MgPb2STeSe (space group No. 8) / r2SCAN / lowest optical phonon at the zone centre (negative if imaginary) 23.54 cm⁻¹
Y4SeO2 (space group R-3m) / PBEsol / energy of formation -2.14 eV/atom